DFT results

With PBEsol on rescaled r2SCAN geometries, we obtain for a free-standing 0.69 nm thick (100) film of NbAs (I41md) (4 atomic layers) (remark: not checked against measurements) an E − E<sub>bulk</sub> per atom at 0 K of 0.770 eV per atom and a surface excess energy based on nominal area at 0 K of 2.45 J/m^2.